Simulation summary

CsScV2O7 in R3m | r2SCAN | E$_{f}$ -2.89 eV/atom
wurtzite MgTe | r2SCAN | E$_{f}$ -1.06 eV/atom [experiment: formation enthalpy = -208 kJ/mol (wurtzite (B4), 298 K)]
Cu$_{2}$OF$_{2}$ in Fddd, no. 70 | r2SCAN | E$_{f}$ -1.34 eV/atom
RhIrAl$_{2}$ in P4/mmm, no. 123 | r2SCAN | E$_{f}$ -1.10 eV/atom
Be4B in P4/nmm | PBE | E$_{f}$ -0.02 eV/atom [experiment: formation enthalpy = -18.8 kcal/mol (298 K)]
Ba$_{2}$H$_{3}$PO$_{4}$(HPO$_{3}$)$_{2}$ in P1, no. 1 | r2SCAN | E$_{f}$ -2.13 eV/atom
Ni3PtGa4 in R3 | r2SCAN | E$_{f}$ -0.46 eV/atom
ordered Na$_{0.5}$Li$_{0.5}$F in Fd$\bar{3}$m, no. 227 | r2SCAN | E$_{f}$ -3.02 eV/atom
P3NF6 in P63/m | r2SCAN+D4 | E$_{f}$ -2.00 eV/atom
Cs$_{2}$AgV$_{2}$O$_{7}$ in Imm2, no. 44 | r2SCAN | E$_{f}$ -2.09 eV/atom
Hf2CN in P4/mmm | r2SCAN | E$_{f}$ -1.56 eV/atom
GdH2 in Fm-3m | PBE | E$_{f}$ -0.67 eV/atom [experiment: formation enthalpy = -196.2 kJ/mol (single crystal, 298 K)]
Y$_{2}$CuTe$_{3}$I in P3m1, no. 156 | r2SCAN+rVV10 | E$_{f}$ -1.27 eV/atom
Hf$_{3}$B$_{4}$As in P$\bar{6}$m2, no. 187 | r2SCAN | E$_{f}$ -0.97 eV/atom
PdSe$_{4}$Cl$_{2}$ in I4mm, no. 107 | r2SCAN+rVV10 | E$_{f}$ -0.26 eV/atom
Ni$_{9}$Ga in P4/m, no. 83, no spin | PBE | E$_{f}$ -0.08 eV/atom
Li$_{5}$Fe$_{2}$Si$_{2}$O$_{9}$ in P$\bar{1}$, no. 2 | r2SCAN+U | E$_{f}$ -2.37 eV/atom
CsMg2F5 in I41md | r2SCAN | E$_{f}$ -3.54 eV/atom
BaPtSi in P2$_{1}$3, no. 198 | PBE | E$_{f}$ -0.97 eV/atom
La$_{4}$Y$_{7}$Mg$_{7}$Cu$_{2}$ in P4mm, no. 99, no spin | r2SCAN | E$_{f}$ -0.10 eV/atom
Li2MgPd2As2 in R-3m | r2SCAN | E$_{f}$ -0.59 eV/atom
Ta$_{3}$Mn$_{3}$C in P4mm, no. 99 | r2SCAN | E$_{f}$ -0.15 eV/atom
RbCuF$_{4}$ in I4/mcm, no. 140, no spin | r2SCAN | E$_{f}$ -2.14 eV/atom
Na$_{2}$PtSe$_{2}$ in Cmmm, no. 65 | r2SCAN+rVV10 | E$_{f}$ -0.89 eV/atom